SevenNet-l3i5 (machine-learned potential) predicts that La3CeCo2Ni2N2 (Fmmm, No. 69) (remark: doubtful: the cell and its end members may not have kept one structure) has a ΔH_mix relative to La2CoNiN (P4/mmm) and Ce2CoNiN (P4/mmm) of 10.78 meV atom⁻¹.